crystal  space group  system  theory  electron affinity [eV]
RhNbO4  P2/c  (001) surface, 5.1 Å film  r2SCAN+D3(BJ)  5.24